Simulation summary

r2SCAN ΔSCF on r2SCAN+rVV10 geometries predicts that a surface Ni atom (bonded to 4 Si, and to Cl of the adsorbate; 0.2 Å above the adsorbate-free surface's top heavy atom) beside intact adsorbed SiMe2Cl2 on bare NiSi (010) substrate (Pnma axes, b < a, c) (coverage 0.89 per nm²) (remark: its lab check passed, but had no case like this; the thin slab distorts; the surface is metastable, as it has a lower form; at best metastable, as a reacted form is lower) has a ΔEB(Ni 2p3/2) relative to the substrate line of -0.87 eV, a Ni 2p3/2 core-level shift excluding final-state screening, relative to the same line of the substrate of -0.88 eV and a relaxation contribution to the Ni 2p3/2 chemical shift with respect to the substrate peak of 0.01 eV.